Within RPBE on r²SCAN+rVV10 geometries, an orthorhombic (Pca2_1) HfO₂(001) ferroelectric capacitor with W(110) electrodes at zero bias (8 cation planes thick, bcc W strained to fit the film, abrupt single-domain model, polarization counted from cubic fluorite, with 1/2 O added for each outermost cation at its top interface) (remark: not checked against measurements; such voltages were far off in lab checks, mostly with the wrong sign) is found to have a top-minus-bottom electron barrier asymmetry at D = 0, expressed as a voltage of -0.01 V.

a wurtzite AlN(0001) thin-film capacitor with its top and bottom Pt(111) electrodes shorted together (8 cation planes thick, fcc Pt strained to fit the film, abrupt single-domain model, with 1/3 N removed for each outermost cation at its top interface) was studied in LDA on r²SCAN+rVV10 geometries (remark: not checked against measurements; an electrode reconstructed; such voltages were far off in lab checks, mostly with the wrong sign), where its top-minus-bottom electron barrier asymmetry at D = 0, expressed as a voltage equals -1.21 V.

a ferroelectric Pca2_1 Hf₀.₅Zr₀.₅O₂(001) film sandwiched between Ta-terminated TaN(111) electrodes under short-circuit conditions (8 cation planes thick, ordered alloy, rock-salt TaN strained to fit the film, abrupt single-domain model, polarization counted from cubic fluorite, with 1/2 O removed and 1/2 N added for each outermost cation at its top interface) was studied in r²SCAN+rVV10 (remark: not checked against measurements; an electrode reconstructed; a band edge is near the Fermi level in r2SCAN+rVV10, so carriers may spill into the film; electrons in the film probably pin an interface's barrier; such voltages were far off in lab checks, mostly with the wrong sign), where its top-minus-bottom electron barrier asymmetry at D = 0, expressed as a voltage equals -0.65 V.

a BaTiO₃(001) thin-film capacitor (polar tetragonal P4mm phase) with VN(001) electrodes at zero bias (short circuit) (16 cation planes thick, ending in TiO2 below and BaO above, rock-salt VN strained to fit the film, abrupt single-domain model) was studied in PBEsol on r²SCAN+rVV10 geometries (remark: not checked against measurements; carriers spilled into the film in r2SCAN+rVV10, so barriers and fields reflect a pinned band edge, not the interface; such voltages were far off in lab checks, mostly with the wrong sign), where its top-minus-bottom electron barrier asymmetry at D = 0, expressed as a voltage equals -0.11 V.

Within r²SCAN+rVV10, an orthorhombic (Pca2_1) Hf₀.₅Zr₀.₅O₂(001) ferroelectric capacitor with W(110) electrodes at zero bias (8 cation planes thick, ordered alloy, bcc W strained to fit the film, abrupt single-domain model, polarization counted from cubic fluorite, with 1/2 O added and 1/2 H added for each outermost cation at its top interface) (remark: not checked against measurements; such voltages were far off in lab checks, mostly with the wrong sign) is found to have a top-minus-bottom electron barrier asymmetry at D = 0, expressed as a voltage of -0.11 V.

Within PBEsol on r²SCAN+rVV10 geometries, a shorted capacitor of polar (Pca21) Hf0.5Zr0.5O2 (001) between Ti-ended TiN(111) electrodes (8 cation planes thick, ordered alloy, rock-salt TiN strained to fit the film, abrupt single-domain model, polarization counted from cubic fluorite, with 1/2 F added for each outermost cation at its top interface) (remark: not checked against measurements; sensitive to spin; such voltages were far off in lab checks, mostly with the wrong sign) is found to have a top-minus-bottom electron barrier asymmetry at D = 0, expressed as a voltage of 0.09 V.

a ferroelectric Pca2_1 HfO₂(001) film sandwiched between Ti-terminated TiN(111) electrodes under short-circuit conditions (8 cation planes thick, rock-salt TiN strained to fit the film, abrupt single-domain model, polarization counted from cubic fluorite, with 1/2 O removed and 1/2 F added for each outermost cation at its top interface) was studied in LDA on r²SCAN+rVV10 geometries (remark: not checked against measurements; such voltages were far off in lab checks, mostly with the wrong sign), where its top-minus-bottom electron barrier asymmetry at D = 0, expressed as a voltage equals -0.03 V.

Within RPBE on r²SCAN+rVV10 geometries, a shorted capacitor of wurtzite AlN (0001) between Ti-ended TiN(111) electrodes (8 cation planes thick, rock-salt TiN strained to fit the film, abrupt single-domain model, with 1/3 N added for each outermost cation at its top interface) (remark: not checked against measurements; such voltages were far off in lab checks, mostly with the wrong sign) is found to have a top-minus-bottom electron barrier asymmetry at D = 0, expressed as a voltage of 0.62 V.

an orthorhombic (Pca2_1) ZrO₂(001) ferroelectric capacitor with W(110) electrodes at zero bias (8 cation planes thick, bcc W strained to fit the film, abrupt single-domain model, polarization counted from cubic fluorite, with 1/2 O added for each outermost cation at its top interface) was studied in PBEsol on r²SCAN+rVV10 geometries (remark: not checked against measurements; such voltages were far off in lab checks, mostly with the wrong sign), where its top-minus-bottom electron barrier asymmetry at D = 0, expressed as a voltage equals -0.31 V.

a shorted capacitor of wurtzite AlN (0001) between Ru(0001) electrodes (8 cation planes thick, hcp Ru strained to fit the film, abrupt single-domain model, with 1/3 H added for each outermost cation at its top interface) was studied in TASK on r²SCAN+rVV10 geometries (remark: not checked against measurements; sensitive to the k-mesh; such voltages were far off in lab checks, mostly with the wrong sign), where its top-minus-bottom electron barrier asymmetry at D = 0, expressed as a voltage equals 0.02 V.

an orthorhombic (Pca2_1) HfO₂(111) ferroelectric capacitor with Ru(0001) electrodes at zero bias (6 cation planes thick, hcp Ru strained to fit the film, abrupt single-domain model, polarization counted from cubic fluorite, with 1/2 O added and 1/2 H added for each outermost cation at its top interface) was studied in LDA on r²SCAN+rVV10 geometries (remark: not checked against measurements; such voltages were far off in lab checks, mostly with the wrong sign), where its top-minus-bottom electron barrier asymmetry at D = 0, expressed as a voltage equals 0.17 V.

a wurtzite Al₀.₆₇Sc₀.₃₃N(0001) thin-film capacitor with its top and bottom Mo(110) electrodes shorted together (8 cation planes thick, ordered alloy with zigzag chains of the rarer cation, bcc Mo strained to fit the film, abrupt single-domain model, with 1/3 N removed and 1/3 O added for each outermost cation at its top interface) was studied in TASK on r²SCAN+rVV10 geometries (remark: not checked against measurements; such voltages were far off in lab checks, mostly with the wrong sign), where its top-minus-bottom electron barrier asymmetry at D = 0, expressed as a voltage equals -0.29 V.